r2SCAN + one-dimensional multiphonon theory with HSE06 coupling run on alpha-aluminum oxide, Au(Al), net spin 2 μB at charge 0 and 1 μB at charge -1 (remark: other routes probably dominate; depends on where the coupling is taken; such values missed their lab check badly, and real capture can be far faster) finished: hole capture cross-section σp at room temperature via direct multiphonon emission, defect charge q = -1 before capture = 1.6e-21 cm²
DD-r2SCAN + one-dimensional multiphonon theory with HSE06 coupling run on hexagonal gallium(III) nitride, V(N)–Fe(Ga), net spin 4 μB at charge +2 and 5 μB at charge +1 (remark: from an extrapolated curve; such values missed their lab check badly, and real capture can be far faster) finished: hole capture cross-section σp at room temperature via direct multiphonon emission, defect charge q = +1 before capture = 6e-18 cm²
HSE06 + one-dimensional multiphonon theory run on zincblende zinc telluride, Hᵢ, net spin 0 μB at charge +1 and 1 μB at charge 0 (remark: one charge is never the lowest (negative U); other routes probably dominate; such values missed their lab check badly, and real capture can be far faster) finished: hole capture cross-section σp at room temperature via direct multiphonon emission, defect charge q = 0 before capture = 6.8e-24 cm², hole capture cross-section σp at 450 K via direct multiphonon emission, defect charge q = 0 before capture = 3.6e-22 cm², hole capture coefficient Cp at room temperature by direct multiphonon capture, initial charge state 0 = 9.3e-17 cm³/s, Ea(σp) near 300 K, q = 0 before capture = 0.26 eV
r2SCAN + one-dimensional multiphonon theory with HSE06 coupling run on β-silicon nitride in P6₃/m, Tc(Si), net spin 0 μB at charge -1 and 1 μB at charge -2 (remark: the carrier changes its orbital on the way; from an extrapolated curve; such values missed their lab check badly, and real capture can be far faster) finished: direct multiphonon electron capture cross-section at room temperature, charge state -1 = 1.6e-17 cm²